First-principles data

Formula	Symmetry	Case	Method	Remark	Formation energy [eV]
Hf2TiS2Se4	P-3m1	neutral S vacancy, 36-atom cell, from the pure elements	PET-OMat-S (machine-learned potential)	doubtful: it includes the strain energy of another functional's geometry	1.70